We ran r²SCAN on the 8 non-hydroxyl O atoms (those within 4 Å of the defect) at interstitial H (charge +1; as a hydroxyl; nearest metals Zn at 2.6 Å, In at 2.6 Å, In at 2.7 Å, Zn at 2.9 Å and Zn at 3.1 Å) in InGaZnO$_4$ (amorphous, low density, 5.24 g/cm³) (remark: not checked against measurements; a learned potential made the glass; without the cell's charged background, about 0.2 eV higher per unit of positive charge) and found that its average initial-state O 1s BE shift vs. the same atoms in the defect-free cell is 0.23 eV.